Simulation summary

La3Zn2Si (space group P4/mmm) by SG4 => cell volume per atom 24.8 Å³/atom